DFT results

Q: What does LAK on r²SCAN geometries give for an O atom (neighbours Zn at 2.03 Å (which has 5 O), In at 2.04 Å (4 O), Zn at 2.04 Å (4 O), Zn at 2.15 Å (4 O); 2.38 Å from the defect) at an O vacancy holding one H (charge +1; as H on metal; the missing O was bonded to 1 In, 1 Ga and 1 Zn; nearest metals Ga at 1.8 Å, Zn at 2.1 Å, In at 2.4 Å, Zn at 3.0 Å and Ga at 3.5 Å) in a-InGaZnO$_4$ (remark: such values missed their lab check; a learned potential made the glass; includes a lasting rearrangement of the glass)?
A: The oxygen-17 quadrupolar coupling C_Q is -3.57 MHz and the η$_Q$ is 0.53.